DFT results

compound & symmetry & system & method & result \\
\hline
W2S3Te & R3m & Cl substituting for S (site 3 of 3), 16.7% Cl & PBE+D3(BJ) & lattice constant a 3.228 Å; lattice constant c 38.25 Å; mean distance from the doped site to its 3 nearest neighbours 2.579 Å; change in volume per atom 1.129 % \\
Zn$_{4}$S$_{3}$Se & P3m1 & substitutional As on the S site (AsS) (site 3 of 3), 8.33% As doping & GGA-PBEsol & lattice constant a 3.829 Å; lattice constant c 12.67 Å; mean distance from the doped site to its 4 nearest neighbours 2.377 Å; change in volume per atom 0.797 % \\
W$_{2}$Mo$_{2}$S$_{7}$Te & P3m1 & substitutional Sc on the W site (ScW) (next to 6 S), 1 out of 6 & PBE+D3(BJ) & lattice constant a 3.232 Å; lattice constant c 24.33 Å; mean distance from the doped site to its 6 nearest neighbours 2.522 Å; change in volume per atom 1.461 % \\
Zr$_{2}$HfGeO$_{8}$ & I$\bar{4}$ & substitutional N on the O site (NO) (3-fold site), 1 out of 16 & GGA-PBEsol & lattice constant a 5.016 Å; lattice constant c 10.46 Å; mean distance from the doped site to its 3 nearest neighbours 2.148 Å; change in volume per atom 1.424 % \\
Sn$_{3}$SeTe$_{2}$ & P$\bar{3}$m1 & substitutional As on the Se site (AsSe), biaxially strained by -0.75% in the (0001) plane ({111} in cubic notation), substituted fraction 1/4 & GGA-PBEsol & lattice constant a 4.341 Å; lattice constant c 10.67 Å; mean distance from the doped site to its 6 nearest neighbours 2.914 Å; change in volume per atom -0.671 % \\
calcium beryllium germanide CaBe$_{2}$Ge$_{2}$ & P4/nmm & substitutional Zr on the Ca site (ZrCa), 1 out of 8 & GGA-PBE & lattice constant a 4.035 Å; lattice constant c 9.789 Å; mean distance from the doped site to its 16 nearest neighbours 3.081 Å; change in volume per atom -1.372 % \\
calcium indium silicide CaIn$_{2}$Si$_{2}$ & P4mm & substitutional Mg on the In site (MgIn), 8.33% Mg doping & r²SCAN & lattice constant a 4.354 Å; lattice constant c 7.279 Å; mean distance from the doped site to its 10 nearest neighbours 3.024 Å; change in volume per atom -0.965 % \\
Ti$_{2}$CN & R$\bar{3}$m & substitutional F on the N site (FN), 1 out of 7 & GGA-PBEsol & lattice constant a 3.015 Å; lattice constant c 14.83 Å; mean distance from the doped site to its 6 nearest neighbours 2.277 Å; change in volume per atom 1.469 % \\